With r2SCAN meta-GGA, we obtain for CHf4N (space group I-4m2) (with the lattice vectors of Ti4CN) a ⟨dNN⟩ of 2.094 angstrom and a ⟨d⟩ from the Hf site to its 3 NNs of 2.114 angstrom. Calculations on AgAuO2 (space group Cmcm) (with the lattice vectors of NaAuO2) with GGA-PBEsol yield a ⟨dNN⟩ of 2.128 angstrom and a ⟨d⟩ from the Ag site to its 6 NNs of 2.462 angstrom. With r2SCAN meta-GGA, we obtain for AlC2TeTi4 (space group P-6m2) (with the lattice vectors of Ti4AlC2Se) a ⟨dNN⟩ of 2.286 angstrom and a ⟨d⟩ from the Te site to its 6 NNs of 2.732 angstrom. With HSE06 hybrid DFT, we obtain for potassium tetratitanate (K2Ti4O9) (space group C2/m) (+2.4% uniaxial deformation along [010], cell otherwise fixed) a ⟨dNN⟩ of 1.949 angstrom, a shortest K–neighbor distance in the first coordination shell of 2.721 angstrom and a longest K bond length in the first coordination shell of 3.589 angstrom. Calculations on AsGaHRb (space group P6_3mc) (with the lattice vectors of RbAlAsH) with HSE06 hybrid DFT yield a ⟨dNN⟩ of 2.130 angstrom and a first-shell ⟨d⟩ at the Ga site of 1.641 angstrom. With HSE06 hybrid DFT, we obtain for CsGaSe3 (space group Cc) ([100]–[010] shear strain: +4.5%) a ⟨dNN⟩ of 2.642 angstrom, a shortest Cs–neighbor distance in the first coordination shell of 3.679 angstrom and a longest Cs bond length in the first coordination shell of 4.126 angstrom. Calculations on tantalum nitride (TaN) (space group P-62m) ([1-100]–[11-20] shear strain: +3.6%) with r2SCAN meta-GGA yield a ⟨dNN⟩ of 2.079 angstrom, a shortest N–neighbor distance in the first coordination shell of 2.030 angstrom and a longest N bond length in the first coordination shell of 2.179 angstrom. With r2SCAN meta-GGA, we obtain for rhenium triboride (ReB3) (space group R-3m) (biaxially strained by +3% in the (0001) plane, cell otherwise fixed) a ⟨dNN⟩ of 1.873 angstrom, a shortest B–neighbor distance in the first coordination shell of 1.746 angstrom and a longest B bond length in the first coordination shell of 1.840 angstrom. Calculations on N4S3SeSr10 (space group P1) (biaxially strained by -3% in the (010) plane, cell otherwise fixed) with HSE06 hybrid DFT yield a ⟨dNN⟩ of 2.601 angstrom, a shortest S–neighbor distance in the first coordination shell of 2.909 angstrom and a longest S bond length in the first coordination shell of 3.125 angstrom. With HSE06 hybrid DFT, we obtain for M-yttrium niobate (biaxially strained by -2.25% in the (010) plane, cell otherwise fixed) a ⟨dNN⟩ of 1.928 angstrom, a shortest Nb–neighbor distance in the first coordination shell of 1.835 angstrom and a longest Nb bond length in the first coordination shell of 1.903 angstrom. Calculations on Ba5BiAsO2 (space group Cm) (on the lattice of Ba5BiSbO2) with HSE06 hybrid DFT yield a ⟨dNN⟩ of 2.733 angstrom and a ⟨d⟩ from the As site to its 8 NNs of 3.554 angstrom. With HSE06+D3, we obtain for As4Se5 (space group P2_1/m) (with the lattice vectors of As4S5) a ⟨dNN⟩ of 2.380 angstrom and a ⟨d⟩ from the Se site to its 2 NNs of 2.385 angstrom. Calculations on BeCu2PbSe4 (space group Ama2) ([010]–[001] shear strain: +4.5%) with r2SCAN meta-GGA yield a ⟨dNN⟩ of 2.361 angstrom, a shortest Se–neighbor distance in the first coordination shell of 2.255 angstrom and a longest Se bond length in the first coordination shell of 2.464 angstrom. With GGA-PBEsol, we obtain for MoO6SrTe (space group P312) (with the lattice vectors of SrMnTeO6) a ⟨dNN⟩ of 1.986 angstrom and a ⟨d⟩ from the Mo site to its 6 NNs of 1.919 angstrom. With r2SCAN meta-GGA, we obtain for Mo5Nb2 (space group C2/m) (biaxially strained by +3% in the (001) plane, cell otherwise fixed) a ⟨dNN⟩ of 2.781 angstrom, a shortest Mo–neighbor distance in the first coordination shell of 2.773 angstrom and a longest Mo bond length in the first coordination shell of 2.864 angstrom. Calculations on Au (space group Fm-3m) (+2.4% uniaxial strain along [110], other dimensions held) with r2SCAN meta-GGA yield a ⟨dNN⟩ of 2.918 angstrom, a shortest Au–neighbor distance in the first coordination shell of 2.918 angstrom and a longest Au bond length in the first coordination shell of 2.988 angstrom.